DFT results

Compound	Symmetry	Theory	Remark	Formation energy from the elements [eV per atom]
AsIn3NP	Cm	GGA-PBE	-	-0.03
Al3As2Ga2P3	Imm2	GGA-PBE	-	-0.49
Si2YbZr	Amm2	GGA-PBE	doubtful	-0.61
Al3Ga5Te2Se3S3	P3m1	PBE+D3(BJ)	-	-0.57